{"compound": "Ag5Cu4", "space_group": "C2/m", "system": "Pt substituting for Ag (site 2 of 3), 1 in 20", "method": "LDA", "density of states within about 0.4 eV of the Fermi level [states/eV per atom]": 0.299}
{"compound": "WTi2IrO8", "space_group": "Cmm2", "method": "PBEsol+U", "density of states within about 0.4 eV of the Fermi level [states/eV per atom]": 0.198}
{"compound": "rhombohedral Nb₂CSb", "space_group": "R-3m", "system": "Ge incorporated on the Sb sublattice, 1/13 substitution", "method": "PBEsol", "density of states within about 0.4 eV of the Fermi level [states/eV per atom]": 0.640}
{"compound": "Ag3Cu2", "space_group": "P4mm", "system": "Pd substituting for Cu (site 4 of 4), 1 in 16", "method": "r2SCAN+SOC", "density of states within about 0.4 eV of the Fermi level [states/eV per atom]": 0.271}